{"compound": "trigonal Zn2Ni2NbTi", "space_group": "P-3m1", "system": "[1-100] axis strained uniaxially by -1%", "method": "rMS-RPBEl", "electronic density of states near the Fermi level (within about 0.2 eV) [states/eV per atom]": 0.429}